First-principles data

NaTiSSe (Pmm2), +2% biaxial strain in the (001) plane
functional: LDA
total magnetic moment per atom: 0.21 μB/atom

CrAl3O6 (R3, rhombohedral)
functional: PBE+U
total magnetic moment per atom: 0.00 μB/atom

RbMgCrF7 (Cmcm, orthorhombic)
functional: PBE+U
total magnetic moment per atom: 0.20 μB/atom

RhNi (R-3m)
functional: PBEsol
remark: doubtful
total magnetic moment per atom: 0.55 μB/atom